DFT results

Q: What does vdW-DF-C09 give for a Co_Fe center in Zr₂Nb₃Fe (space group R3̄m) (substitution level 1/4) (remark: doubtful: it includes the strain energy of another functional's geometry)?
A: The substitution energy is -0.05 eV.